Relaxed structures from a DFT study of an In vacancy near the interface of Al2O3 on In-terminated InP(001)

They can include metastable forms and reference structures, such as a clean host or a free molecule. Learned potentials proposed many of the starting structures, and made any amorphous part.

A periodic cell (Al58H2In55O98P48, charge -1), relaxed in r2SCAN:
261
Lattice="11.8136 0 0 0 11.8136 0 0.3338 0.4991 31.6408" pbc="T T T"
In 6.483 5.703 0.028
In 0.539 0.105 0.12
O 7.957 10.816 0.114
In 9.017 3.03 0.187
In 11.518 6.273 0.193
In 2.783 3.294 0.259
In 6.137 11.815 0.466
In 8.979 9.21 0.968
In 3.018 9.089 1.05
P 4.575 4.712 1.577
P 10.338 4.59 1.741
P 7.482 1.729 1.764
P 1.406 7.401 1.83
P 7.37 7.454 1.815
P 1.607 1.685 1.864
P 10.687 10.772 1.907
P 4.661 10.608 2.111
In 5.955 3.237 3.188
In 3.098 6.056 3.212
In 9.035 0.278 3.329
In 11.845 3.098 3.28
In 8.895 6.037 3.303
In 0.109 9.087 3.347
In 3.055 0.309 3.447
In 6.121 8.988 3.486
P 1.599 4.586 4.679
P 10.384 7.562 4.71
P 4.642 1.75 4.831
P 7.431 4.569 4.819
P 4.482 7.552 4.772
P 1.594 10.565 4.801
P 10.481 1.636 4.927
P 7.697 10.497 4.889
In 0.13 6.123 6.122
In 3.052 3.193 6.241
In 3.035 9.067 6.227
In 6.106 0.162 6.266
In 8.972 3.131 6.303
In 5.955 6.094 6.255
In 9.204 9.024 6.532
In 11.864 11.806 6.547
P 1.445 7.693 7.646
P 1.541 1.776 7.683
P 4.45 4.693 7.738
P 10.373 4.753 7.675
P 7.375 7.626 7.686
P 4.459 10.633 7.693
P 7.528 1.638 7.947
In 11.437 9.485 8.388
In 11.79 3.195 9.089
In 2.917 6.228 9.129
In 5.973 9.189 9.114
In 2.924 0.274 9.183
P 8.868 0.304 9.19
In 5.916 3.24 9.236
In 8.902 6.249 9.175
P 10.432 7.849 10.439
P 1.267 10.553 10.394
P 10.117 1.669 10.518
P 7.494 10.871 10.523
P 1.396 4.744 10.604
P 7.388 4.781 10.638
P 4.441 7.716 10.603
P 4.385 1.787 10.655
In 2.796 9.168 11.918
In 11.751 0.209 11.996
In 11.75 6.307 12.025
In 8.923 9.187 11.968
In 5.924 0.382 12.094
In 2.883 3.295 12.064
In 8.826 3.283 12.08
In 5.901 6.251 12.111
P 4.37 10.599 13.368
P 1.359 1.813 13.481
P 4.41 4.725 13.549
P 7.453 7.722 13.54
P 7.4 1.839 13.591
P 10.345 4.737 13.55
P 1.452 7.711 13.568
P 10.279 10.62 13.587
In 2.939 0.312 14.811
In 5.904 9.246 14.886
In 2.926 6.19 15
In 8.864 0.354 15.056
In 5.857 3.25 15.059
In 11.769 3.261 15.104
In 8.884 6.164 15.088
In 11.708 9.088 15.069
P 1.363 10.789 16.33
P 4.556 1.503 16.394
P 4.564 7.641 16.39
P 7.212 10.807 16.436
P 10.358 1.714 16.634
P 7.377 4.643 16.596
P 1.51 4.739 16.555
P 10.439 7.497 16.696
In 2.917 9.163 17.404
In 8.755 9.156 17.503
In 2.995 2.974 17.628
In 6.257 6.479 17.939
In 0.275 0.467 18.145
In 8.777 3.037 18.141
O 1.464 7.965 18.342
In 6 0.372 18.422
In 0.427 6.184 18.442
O 7.255 8.134 18.589
O 1.473 2.044 18.763
O 7.74 1.419 19.123
O 4.402 3.308 19.134
H 9.524 4.103 19.284
O 2.646 10.153 19.293
O 8.589 10.249 19.346
O 4.282 0.675 19.739
O 3.342 5.98 19.654
Al 1.291 9.004 19.735
O 5.596 10.243 19.819
O 0.659 4.595 19.894
O 6.035 5.823 19.949
Al 7.104 9.304 19.921
Al 4.564 4.812 19.979
O 11.398 9.345 19.998
O 11.502 11.793 20.077
Al 1.077 2.918 20.227
Al 10.069 10.653 20.31
Al 3.944 10.836 20.312
O 11.676 6.936 20.611
Al 4.335 2.222 20.728
Al 7.919 1.407 20.938
O 11.368 2.463 21.003
O 6.207 2.164 21.114
Al 3.04 6.787 21.134
O 2.226 8.312 21.088
O 2.552 2.917 21.216
O 9.487 0.443 21.325
Al 0.389 5.486 21.383
O 7.116 8.224 21.38
Al 6.156 6.702 21.526
Al 10.925 8.332 21.492
O 4.708 4.003 21.57
O 9.521 9.538 21.595
O 8.488 3.046 21.694
Al 11.335 0.788 21.787
O 3.142 10.627 21.98
Al 10.214 3.244 22.139
Al 6.65 3.658 22.118
O 2.058 5.628 22.12
O 4.492 6.886 22.132
O 7.259 11.936 22.122
O 4.229 1.154 22.329
O 10.873 4.878 22.398
O 1.203 0.887 22.542
O 6.87 5.425 22.546
Al 3.017 4.056 22.582
O 9.826 7.377 22.632
Al 2.122 9.231 22.623
Al 8.428 8.555 22.676
O 0.302 9.036 22.676
Al 5.906 1.048 22.8
Al 8.908 11.501 22.999
Al 2.815 12.111 22.991
O 10.806 11.444 23.197
O 10.93 2.283 23.45
O 6.442 2.655 23.565
Al 10.193 6.01 23.654
O 1.567 3.7 23.76
O 2.846 8.078 23.786
O 4.106 4.717 23.869
O 8.502 9.967 23.858
Al 0.987 2.014 23.956
Al 3.779 6.536 23.978
O 7.578 7.685 24.023
Al 11.73 10.203 23.978
O 8.768 1.096 24.146
O 1.747 10.307 24.237
Al 7.16 6.001 24.251
O 8.876 5.171 24.446
O 2.749 1.198 24.543
O 6.095 0.407 24.575
O 11.674 6.335 24.598
Al 7.265 1.718 24.794
O 5.284 6.829 24.849
Al 1.135 5.075 24.874
Al 10.233 1.615 25.103
Al 2.365 8.948 25.258
Al 8.145 8.935 25.292
O 12.023 1.388 25.411
Al 4.989 4.5 25.386
O 6.726 4.733 25.415
O 2.571 5.928 25.385
O 10.959 9.541 25.413
O 6.333 9.544 25.583
O 9.416 7.561 25.761
Al 8.462 4.108 25.905
Al 11.331 7.739 25.886
O 10.165 3.296 25.986
Al 3.658 1.35 26.065
O 4.579 2.916 26.129
Al 5.383 8.142 26.057
Al 6.05 11.22 26.053
O 7.775 2.473 26.241
O 1.212 8.293 26.393
O 3.7 8.715 26.368
O 9.694 0.439 26.482
O 1.009 4.244 26.453
O 4.535 11.77 26.738
O 8.564 9.7 26.898
Al 10.241 10.496 26.895
Al 0.728 0.939 26.998
O 4.473 5.285 27.004
Al 2.594 5.049 27.151
O 11.074 6.501 27.207
Al 9.308 6.615 27.248
O 6.541 7.424 27.243
O 12.041 11.138 27.249
O 2.367 1.398 27.314
Al 11.383 3.555 27.253
O 8.617 5.022 27.447
O 6.911 12.057 27.406
Al 8.399 1.262 27.596
Al 2.58 8.052 27.763
Al 4.796 3.601 27.898
O 11.517 1.954 28.047
O 1.905 6.391 28.113
Al 5.541 6.294 28.271
Al 7.642 8.838 28.258
O 3.055 3.752 28.367
O 10.8 9.39 28.424
O 4.876 2.026 28.623
O 6.139 4.594 28.646
Al 12.066 6.098 28.576
O 4.141 7.508 28.55
O 6.062 9.657 28.613
Al 5.383 12.114 28.554
O 8.826 7.45 28.665
O 8.527 2.647 28.756
O 11.668 4.391 28.83
Al 0.402 10.328 28.784
Al 7.868 4.228 28.928
O 1.994 9.487 28.877
Al 3.056 1.876 28.952
O 9.229 12.098 29.033
O 3.683 11.9 29.343
Al 10.684 1.178 29.441
Al 5.167 8.523 29.579
Al 9.998 8.374 29.692
O 11.445 7.065 29.827
O 8.462 9.518 29.756
O 6.122 7.064 29.933
O 11.815 11.666 29.921
Al 3.021 10.466 30.003
Al 8.07 11.188 30.011
O 6.464 11.994 30.037
O 1.735 2.112 30.153
Al 0.577 3.462 30.195
O 8.131 4.801 30.631
O 10.92 2.451 30.734
O 4.183 9.342 30.733
H 4.269 3.005 30.848
O 1.298 4.715 31.2
O 10.39 8.442 31.437
O 2.158 10.822 31.48

A periodic cell (Al58H2In55O98P48, charge -1), relaxed in r2SCAN:
261
Lattice="11.8136 0 0 0 11.8136 0 0.3338 0.4991 31.6408" pbc="T T T"
In 6.476 5.727 0.024
In 0.548 0.148 0.093
O 7.924 10.839 0.124
In 9.02 3.077 0.161
In 2.799 3.325 0.245
In 11.515 6.334 0.182
In 6.098 0.031 0.45
In 2.971 9.101 1.023
In 8.969 9.244 0.958
P 4.564 4.754 1.588
P 7.459 1.776 1.701
P 10.323 4.677 1.721
P 7.358 7.489 1.805
P 1.622 1.714 1.857
P 1.389 7.422 1.865
P 10.702 10.796 1.889
P 4.587 10.641 2.078
In 9.017 0.329 3.225
In 0.08 3.23 3.187
In 5.953 3.256 3.171
In 3.108 6.093 3.249
In 8.893 6.116 3.325
In 6.014 8.988 3.416
In 0.119 9.141 3.366
In 3.038 0.338 3.473
P 10.445 1.801 4.741
P 1.603 4.636 4.718
P 7.551 10.592 4.696
P 4.652 1.761 4.83
P 7.435 4.6 4.769
P 4.453 7.59 4.833
P 10.406 7.655 4.773
P 1.619 10.561 4.892
In 0.092 0.316 6.238
In 5.984 6.095 6.25
In 0.137 6.175 6.188
In 6.09 0.167 6.301
In 3.081 3.199 6.251
In 8.992 3.213 6.262
In 8.932 9.149 6.285
In 3.122 9.129 6.413
P 7.468 7.59 7.638
P 1.64 1.696 7.719
P 10.469 4.71 7.68
P 1.506 7.667 7.747
P 7.692 1.604 7.824
P 4.541 4.623 7.761
P 10.305 10.82 7.799
P 4.71 10.512 7.871
In 11.891 3.159 9.119
In 8.982 6.208 9.146
In 3.134 0.212 9.216
P 8.925 0.23 9.152
In 2.988 6.119 9.198
In 11.777 9.137 9.242
In 6.025 3.114 9.264
In 6.345 9.072 9.456
P 10.263 1.585 10.395
P 1.466 4.654 10.648
P 7.455 4.733 10.608
P 4.481 7.592 10.607
P 1.522 10.597 10.622
P 10.209 7.793 10.715
P 4.639 1.587 10.754
In 8.202 9.484 11.766
In 8.868 3.171 12.024
In 3.007 3.14 12.059
In 5.922 6.153 12.147
In 11.763 6.223 12.082
In 2.972 9.043 12.052
In 11.725 11.957 12.087
In 6.338 11.829 12.158
P 10.121 10.49 13.44
P 1.391 1.756 13.485
P 10.354 4.64 13.538
P 4.429 10.565 13.451
P 7.449 1.835 13.621
P 4.42 4.64 13.571
P 1.457 7.652 13.586
P 7.432 7.666 13.551
In 2.941 0.239 14.835
In 5.904 9.154 14.948
In 8.919 0.304 15.018
In 2.934 6.127 15.012
In 11.635 9.068 14.984
In 5.891 3.206 15.078
In 11.793 3.203 15.107
In 8.882 6.112 15.053
P 1.303 10.739 16.31
P 4.564 1.458 16.399
P 4.537 7.579 16.437
P 7.242 10.777 16.423
P 10.375 1.665 16.633
P 7.391 4.618 16.608
P 1.512 4.689 16.561
P 10.434 7.456 16.661
In 2.875 9.128 17.38
In 8.764 9.123 17.499
In 3.006 2.931 17.63
In 6.273 6.449 17.947
In 0.284 0.438 18.146
In 8.791 3.002 18.124
O 1.446 7.929 18.349
In 6.007 0.339 18.404
In 0.398 6.158 18.412
O 7.26 8.112 18.593
O 1.479 2.016 18.776
O 7.732 1.405 19.124
O 4.401 3.296 19.14
H 9.556 4.044 19.28
O 2.624 10.14 19.274
O 8.584 10.231 19.346
O 4.282 0.663 19.741
O 3.343 5.97 19.657
Al 1.274 8.984 19.727
O 5.583 10.223 19.809
O 0.651 4.589 19.888
Al 7.096 9.292 19.91
Al 4.562 4.803 19.979
O 6.037 5.807 19.961
O 11.382 9.335 19.99
O 11.498 11.779 20.082
Al 1.074 2.912 20.223
Al 10.058 10.645 20.305
Al 3.928 10.822 20.29
O 11.667 6.937 20.619
Al 4.331 2.211 20.723
Al 7.912 1.409 20.933
O 11.368 2.458 21.008
O 6.201 2.164 21.12
Al 3.035 6.787 21.126
O 2.219 8.31 21.084
O 2.546 2.917 21.218
O 9.48 0.446 21.323
Al 0.387 5.486 21.373
O 7.111 8.225 21.382
Al 6.15 6.703 21.524
Al 10.916 8.331 21.491
O 4.704 4.004 21.575
O 9.521 9.546 21.605
O 8.481 3.049 21.694
Al 11.333 0.777 21.767
O 3.128 10.632 21.968
Al 10.209 3.245 22.131
Al 6.642 3.665 22.113
O 2.054 5.63 22.12
O 4.486 6.893 22.132
O 7.255 11.946 22.133
O 4.222 1.159 22.335
O 10.87 4.879 22.391
O 1.192 0.891 22.544
Al 3.017 4.059 22.576
O 6.866 5.432 22.551
O 9.813 7.382 22.636
Al 2.114 9.237 22.61
Al 8.42 8.565 22.676
O 0.294 9.044 22.674
Al 5.9 1.062 22.797
Al 8.903 11.513 22.998
Al 2.806 12.114 22.987
O 10.8 11.462 23.201
O 10.92 2.312 23.465
O 6.437 2.67 23.568
Al 10.193 6.009 23.641
O 1.566 3.708 23.763
O 2.837 8.089 23.782
Al 0.972 2.027 23.947
O 4.098 4.73 23.867
O 8.495 9.98 23.86
Al 3.774 6.548 23.962
O 7.565 7.7 24.029
Al 11.725 10.216 23.97
O 8.763 1.106 24.156
Al 7.167 6.011 24.246
O 1.742 10.321 24.23
O 8.876 5.186 24.449
O 2.742 1.202 24.542
O 6.087 0.427 24.583
O 11.665 6.344 24.597
Al 7.26 1.736 24.794
Al 1.132 5.086 24.867
O 5.268 6.837 24.855
Al 10.228 1.637 25.102
Al 2.357 8.963 25.247
Al 8.136 8.953 25.29
O 12.017 1.413 25.414
Al 4.983 4.532 25.383
O 6.722 4.755 25.421
O 2.566 5.94 25.386
O 10.955 9.56 25.411
O 6.324 9.563 25.588
O 9.406 7.587 25.765
Al 8.455 4.127 25.905
Al 11.322 7.754 25.874
O 10.153 3.315 25.998
Al 5.373 8.158 26.049
Al 3.654 1.372 26.055
O 4.569 2.944 26.13
Al 6.046 11.241 26.056
O 7.765 2.493 26.246
O 1.204 8.307 26.386
O 3.692 8.736 26.363
O 9.691 0.464 26.495
O 1.001 4.266 26.454
O 4.534 11.797 26.748
O 8.556 9.725 26.898
Al 10.236 10.517 26.885
Al 0.724 0.964 26.994
O 4.466 5.308 27.01
Al 2.585 5.072 27.142
O 11.063 6.525 27.207
Al 9.298 6.641 27.246
O 6.53 7.449 27.247
O 12.038 11.163 27.243
O 2.364 1.421 27.311
Al 11.377 3.582 27.254
O 8.607 5.049 27.446
O 6.909 12.077 27.413
Al 8.393 1.288 27.598
Al 2.571 8.073 27.75
Al 4.788 3.627 27.894
O 11.521 1.984 28.053
O 1.9 6.413 28.112
Al 5.528 6.316 28.268
Al 7.633 8.865 28.255
O 3.045 3.775 28.369
O 10.79 9.424 28.424
O 4.13 7.532 28.548
Al 5.373 12.142 28.544
O 4.871 2.055 28.628
Al 12.06 6.128 28.569
O 6.057 9.682 28.623
O 6.131 4.617 28.65
O 8.819 7.477 28.666
O 8.532 2.678 28.762
O 11.663 4.422 28.834
Al 0.393 10.358 28.779
Al 3.052 1.901 28.941
Al 7.861 4.257 28.92
O 1.983 9.511 28.864
O 9.213 12.132 29.05
O 3.675 11.928 29.345
Al 10.671 1.214 29.437
Al 5.156 8.544 29.575
Al 9.989 8.408 29.684
O 11.449 7.106 29.82
O 8.454 9.546 29.76
O 6.106 7.085 29.939
O 11.804 11.703 29.913
Al 3.01 10.487 29.983
Al 8.053 11.214 30.012
O 6.446 12.016 30.034
O 1.744 2.142 30.16
Al 0.584 3.495 30.189
O 8.13 4.844 30.621
O 10.925 2.486 30.738
O 4.164 9.361 30.726
H 4.305 3.047 30.854
O 1.304 4.736 31.211
O 10.383 8.478 31.431
O 2.123 10.833 31.452

A periodic cell (Al58H2In55O98P48, charge -1), relaxed in r2SCAN:
261
Lattice="11.8136 0 0 0 11.8136 0 0.3338 0.4991 31.6408" pbc="T T T"
In 6.457 5.726 0.012
In 0.509 0.135 0.091
O 7.896 10.848 0.116
In 8.986 3.061 0.16
In 2.762 3.317 0.238
In 11.494 6.313 0.175
In 6.069 0.042 0.438
In 8.93 9.237 0.938
In 2.941 9.093 1.015
P 4.519 4.765 1.558
P 7.411 1.786 1.71
P 10.291 4.657 1.703
P 1.55 1.722 1.835
P 7.312 7.493 1.78
P 1.356 7.416 1.853
P 10.651 10.789 1.88
P 4.55 10.648 2.054
In 8.967 0.319 3.235
In 11.825 3.207 3.209
In 5.895 3.286 3.168
In 3.063 6.079 3.24
In 8.85 6.1 3.277
In 0.054 9.119 3.346
In 2.974 0.34 3.423
In 5.978 9.001 3.396
P 1.548 4.632 4.708
P 10.363 7.592 4.734
P 7.502 10.576 4.695
P 4.546 1.792 4.771
P 10.372 1.796 4.761
P 7.38 4.649 4.759
P 4.417 7.59 4.803
P 1.548 10.569 4.828
In 6.05 0.258 6.238
In 11.877 6.127 6.207
In 11.794 0.245 6.262
In 2.998 3.189 6.26
In 8.862 3.181 6.286
In 5.954 6.142 6.269
In 3.014 9.117 6.319
In 8.95 9.133 6.256
P 1.506 1.723 7.704
P 4.488 4.65 7.729
P 10.404 4.665 7.693
P 1.492 7.631 7.72
P 7.426 7.653 7.693
P 4.539 10.59 7.708
P 7.542 1.622 7.77
P 10.287 10.665 7.75
In 8.925 6.166 9.145
In 3.012 0.243 9.154
In 6.028 3.131 9.183
In 2.998 6.145 9.205
In 11.781 9.163 9.183
In 11.768 3.107 9.257
In 6.061 9.191 9.27
P 10.195 1.513 10.429
P 7.662 10.758 10.428
P 4.498 1.704 10.643
P 1.491 4.673 10.627
P 7.471 4.672 10.631
P 4.512 7.619 10.625
P 1.494 10.606 10.632
P 10.373 7.632 10.664
In 9.03 3.125 12.004
In 8.813 9.175 12.038
In 6.097 11.998 12.004
In 11.753 0.318 12.055
In 2.99 3.202 12.08
In 5.998 6.148 12.129
In 11.851 6.144 12.148
In 2.968 9.076 12.05
P 4.49 10.559 13.431
P 7.474 1.767 13.52
P 1.482 1.769 13.553
P 10.388 4.631 13.61
P 4.487 4.653 13.565
P 1.518 7.646 13.612
P 7.505 7.601 13.618
P 10.341 10.559 13.574
In 3.032 0.244 14.857
In 5.981 9.168 14.937
In 8.914 0.298 15.026
In 5.957 3.158 15.032
In 3.003 6.117 15.03
In 11.844 3.191 15.145
In 8.947 6.074 15.138
In 11.752 9.048 15.082
P 1.413 10.743 16.346
P 4.63 1.467 16.423
P 4.608 7.586 16.428
P 7.276 10.767 16.447
P 10.399 1.647 16.641
P 7.423 4.567 16.62
P 1.562 4.697 16.577
P 10.487 7.452 16.717
In 2.959 9.116 17.427
In 8.807 9.118 17.521
In 3.037 2.926 17.634
In 6.317 6.425 17.945
In 8.83 2.982 18.147
In 0.316 0.427 18.156
In 6.03 0.341 18.426
In 0.453 6.159 18.433
O 1.487 7.94 18.355
O 7.293 8.098 18.595
O 1.498 2.019 18.774
O 7.756 1.395 19.138
O 4.417 3.298 19.148
H 9.584 4.04 19.294
O 2.654 10.14 19.299
O 8.599 10.232 19.353
O 3.343 5.971 19.663
Al 1.292 8.992 19.734
O 4.299 0.663 19.752
O 5.604 10.223 19.807
O 0.665 4.587 19.898
Al 7.115 9.284 19.908
Al 4.567 4.807 19.985
O 6.043 5.81 19.959
O 11.398 9.335 19.989
O 11.512 11.78 20.091
Al 1.087 2.909 20.224
Al 10.073 10.648 20.313
Al 3.953 10.826 20.311
O 11.688 6.936 20.624
Al 4.343 2.215 20.731
Al 7.923 1.407 20.945
O 11.377 2.458 21.005
O 6.212 2.165 21.122
Al 3.041 6.788 21.135
O 2.229 8.312 21.093
O 2.557 2.915 21.221
O 9.491 0.444 21.33
Al 0.396 5.483 21.384
O 7.122 8.223 21.38
Al 6.158 6.703 21.526
Al 10.93 8.329 21.492
O 4.712 4.005 21.579
O 9.534 9.542 21.606
O 8.49 3.049 21.698
Al 11.339 0.783 21.782
O 3.148 10.63 21.983
Al 10.217 3.243 22.129
Al 6.651 3.664 22.118
O 2.063 5.63 22.128
O 4.494 6.892 22.134
O 7.261 11.942 22.134
O 4.23 1.161 22.339
O 10.876 4.876 22.395
O 1.201 0.888 22.546
Al 3.022 4.056 22.582
O 6.871 5.43 22.55
O 9.821 7.378 22.631
Al 2.122 9.239 22.618
Al 8.429 8.562 22.674
O 0.302 9.045 22.677
Al 5.907 1.059 22.802
Al 8.909 11.51 23.003
Al 2.815 12.115 22.992
O 10.805 11.459 23.208
O 10.927 2.296 23.454
O 6.442 2.667 23.57
Al 10.192 6.007 23.642
O 1.566 3.706 23.762
O 2.842 8.087 23.785
O 4.101 4.726 23.871
O 8.498 9.976 23.857
Al 0.981 2.022 23.952
Al 3.774 6.544 23.969
O 7.566 7.698 24.022
Al 11.729 10.213 23.975
O 8.764 1.105 24.153
Al 7.162 6.012 24.248
O 1.745 10.32 24.235
O 8.873 5.186 24.447
O 2.742 1.206 24.544
O 6.088 0.423 24.58
O 11.665 6.343 24.595
Al 7.261 1.731 24.798
Al 1.13 5.084 24.866
O 5.272 6.838 24.852
Al 10.229 1.632 25.099
Al 2.357 8.96 25.25
Al 8.131 8.95 25.288
O 12.016 1.41 25.414
Al 4.984 4.522 25.385
O 6.721 4.752 25.419
O 2.563 5.939 25.384
O 10.951 9.556 25.411
O 6.319 9.56 25.58
O 9.401 7.584 25.761
Al 8.453 4.125 25.901
Al 11.318 7.752 25.874
O 10.152 3.313 25.984
Al 5.369 8.157 26.048
Al 3.648 1.371 26.061
O 4.569 2.937 26.13
Al 6.039 11.236 26.053
O 7.763 2.492 26.246
O 1.201 8.303 26.383
O 3.689 8.734 26.365
O 9.685 0.46 26.491
O 0.997 4.263 26.451
O 4.525 11.791 26.743
O 8.547 9.722 26.894
Al 10.228 10.514 26.884
Al 0.716 0.961 26.998
O 4.462 5.305 27.004
Al 2.581 5.071 27.142
Al 11.37 3.579 27.247
O 11.058 6.523 27.202
Al 9.293 6.639 27.243
O 6.526 7.447 27.242
O 12.031 11.159 27.24
O 2.355 1.423 27.311
O 8.606 5.044 27.442
O 6.898 12.077 27.405
Al 8.383 1.284 27.595
Al 2.562 8.07 27.751
Al 4.782 3.624 27.895
O 11.506 1.982 28.047
O 1.892 6.409 28.109
Al 5.523 6.314 28.263
Al 7.623 8.861 28.252
O 3.041 3.776 28.368
O 10.777 9.422 28.42
O 4.122 7.526 28.544
Al 5.358 12.139 28.538
O 4.859 2.051 28.624
O 6.125 4.615 28.644
Al 12.052 6.125 28.567
O 6.044 9.68 28.612
O 8.81 7.474 28.662
O 8.526 2.674 28.759
O 11.645 4.419 28.826
Al 0.382 10.355 28.776
Al 3.039 1.903 28.944
Al 7.855 4.254 28.916
O 1.972 9.507 28.858
O 9.196 12.125 29.041
O 3.659 11.927 29.339
Al 10.649 1.213 29.429
Al 5.143 8.545 29.569
Al 9.979 8.403 29.682
O 11.443 7.109 29.812
O 8.44 9.545 29.758
O 6.101 7.088 29.924
O 11.781 11.7 29.905
Al 2.995 10.487 29.979
Al 8.032 11.213 30.006
O 6.427 12.015 30.023
O 1.72 2.143 30.148
Al 0.556 3.49 30.185
O 8.112 4.84 30.615
O 10.897 2.481 30.73
O 4.148 9.359 30.719
H 4.271 3.007 30.867
O 1.275 4.741 31.194
O 10.358 8.461 31.43
O 2.096 10.827 31.441
